Calculated properties

PtAg3 (space group Pm-3m), +2% uniaxial strain along [111]
functional: PBEsol
lowest q = 0 optical phonon frequency ν_opt (minus sign if imaginary): 112.7 cm-1

tetragonal La2LuSnN (lanthanum lutetium tin nitride) (space group #123)
functional: PBEsol
lowest q = 0 optical phonon frequency ν_opt (minus sign if imaginary): 58.13 cm-1

TaNb3Ni2 (space group Fmm2), on the lattice of TaW3Ni2
functional: r2SCAN
lowest q = 0 optical phonon frequency ν_opt (minus sign if imaginary): 103.7 cm-1

cubic IrCuAl2 intermetallic (space group #225)
functional: PBEsol
lowest q = 0 optical phonon frequency ν_opt (minus sign if imaginary): 119.6 cm-1
e-ph coupling constant: 0.651
mean free path of electrons at 300 K: 8.870 nm

Ra2AsI (space group R-3m), -3% uniaxial strain along [11-20]
functional: r2SCAN
lowest q = 0 optical phonon frequency ν_opt (minus sign if imaginary): 49.19 cm-1
average ε∞: 5.343
n_avg (long-wavelength limit, mean over directions): 2.312

tetragonal MnFe2Co3 intermetallic (space group #123), +2.4% biaxial strain in the (110) plane
functional: PBEsol
lowest q = 0 optical phonon frequency ν_opt (minus sign if imaginary): 137.4 cm-1

tetragonal Mg2HfZr3In6 intermetallic (space group #107), at 4.5 GPa
functional: r2SCAN
lowest q = 0 optical phonon frequency ν_opt (minus sign if imaginary): 55.31 cm-1

orthorhombic Na4AgI5 (sodium silver iodide) (space group #71)
functional: PBEsol
lowest q = 0 optical phonon frequency ν_opt (minus sign if imaginary): -25.73 cm-1
average ε∞: 4.128
n_avg (long-wavelength limit, mean over directions): 2.032